Crystal & Symmetry & Case & Theory & Result \\
\hline
alpha′-Ag₃In & - & uniaxial [111] strain of -1% & HSE06 & density of electronic states g(E) within roughly 0.2 eV on either side of the Fermi level 0.244 states/eV per atom; average Fermi velocity 14.25 10⁵ m/s \\
Co2 Ga1 V1 & P4/mmm & - & LDA & density of electronic states g(E) within roughly 0.2 eV on either side of the Fermi level 1.276 states/eV per atom; average Fermi velocity 1.873 10⁵ m/s; spin polarization ratio near the Fermi energy 12.97 %; largest single-site spin moment (m_max) 0.470 μB \\
Si5C3 & R3m & - & HSE12s & density of electronic states g(E) within roughly 0.2 eV on either side of the Fermi level 0.143 states/eV per atom \\
HgSnBiSb & I212121 & - & OFR2 & density of electronic states g(E) within roughly 0.2 eV on either side of the Fermi level 0.089 states/eV per atom \\